First-principles data

r²SCAN run on amorphous InGaZnO4 (cooled at 270 K/ps), O atom (bonded to 2 Ga and 2 Zn; 3.95 Å from the defect) at an O vacancy (charge 0; the missing O was bonded to 2 In, 1 Ga and 1 Zn; nearest metals Zn at 1.8 Å, In at 1.9 Å, In at 2.7 Å, Ga at 3.3 Å and Ga at 3.5 Å) (remark: not checked against measurements; a learned potential made the glass; includes a lasting rearrangement of the glass; with the core hole its sign may differ) finished: initial-state chemical shift of the O 1s binding energy from its mean in the defect-free film = 0.38 eV, ΔEB(O 1s, initial state) with respect to the same site in the defect-free cell = -0.13 eV